Computed values

Ca2Si3GeO10 (P-1) / rigid-ion Morse (force field) / bulk modulus: 160 GPa
RuTaBaAs2 (I-4m2, no. 119) / GGA-PBEsol / bulk modulus: 89 GPa
SnCu3Te4 (I-42m, no. 121) / GGA-PBEsol / bulk modulus: 58 GPa
ZnAuNi2 (Cmmm, no. 65) / GGA-PBEsol / bulk modulus: 186 GPa
Ni2FeTe4 (C2/m, no. 12) / GGA-PBEsol / bulk modulus: 101 GPa
MgPd3Cu2 (P-3m1) / HSE / bulk modulus: 131 GPa
BaPdNiAl (R3m) / MACE-MPA-0 (machine-learned potential) / bulk modulus: 48 GPa
TiSi5Mo2Ru4 (I4/mmm) / GGA-PBEsol / bulk modulus: 258 GPa
RuPdNi2Si8 (P4/mmm) / HSE / bulk modulus: 168 GPa
Nb2GaInMg4N8 (Pm, no. 6) / MACE-MPA-0 (machine-learned potential) / bulk modulus: 120 GPa
PbRb2I4 (C2/m, no. 12) / MACE-MPA-0 (machine-learned potential) / bulk modulus: 12 GPa
LaSr3O4 (C2/m, no. 12) / GGA-PBEsol / bulk modulus: 103 GPa
Na2ScO6Cl (R-3) / MACE-MPA-0 (machine-learned potential) / bulk modulus: 111 GPa
Sc2FePd (P4/mmm) / HSE / bulk modulus: 121 GPa
Al2TeSeAt2 (P-1, no. 2) / LDA / bulk modulus: 14 GPa
PtSnS2Se2 (P-3m1, no. 164) / rev-vdW-DF2 / bulk modulus: 42 GPa
LiAg2SbTe4 (I-42m, no. 121) / GGA-PBEsol / bulk modulus: 32 GPa
AlInCdTe4 (I-4, no. 82) / HISS+SOC / bulk modulus: 28 GPa
zircon-type hafnium silicate / GGA-PBEsol / bulk modulus: 235 GPa
GaCu2Zn4 (I4/mmm, no. 139) / PET-OMat-S (machine-learned potential) / bulk modulus: 76 GPa
Zn2Pd2Ca (I4/mmm, no. 139) / GGA-PBEsol / bulk modulus: 86 GPa
titanium orthosilicate (TiSiO4) (I-4m2, no. 119) / AM05 / bulk modulus: 210 GPa
CdZn3O4 (P-43m, no. 215) / PET-MAD-S 1.6 (machine-learned potential) / bulk modulus: 136 GPa
MoSbBi (I4/mmm, no. 139) / r2SCAN+D3(BJ) / bulk modulus: 53 GPa
ZrSc2MgO (P4/mmm, no. 123) / HSE / bulk modulus: 102 GPa
Al2AgLiTe4 (I-42m, no. 121) / PET-OMat-S (machine-learned potential) / bulk modulus: 35 GPa
HfWPt4 (Pmmm) / PET-OMat-S (machine-learned potential) / bulk modulus: 239 GPa
ZnAg2GeSeTe3 (Cm, no. 8) / PET-MAD-S 1.6 (machine-learned potential) / bulk modulus: 47 GPa
LiGeP (R3m, no. 160) / LDA / bulk modulus: 46 GPa
Ac4Se3SCl4 (P-43m) / GGA-PBEsol / bulk modulus: 56 GPa
ZnInPt2 (Pmmm, no. 47) / PET-OMAD-S (machine-learned potential) / bulk modulus: 170 GPa
BiMgCaCl (R-3m, no. 166) / PET-OMAD-S+D3(BJ) (machine-learned potential) / bulk modulus: 42 GPa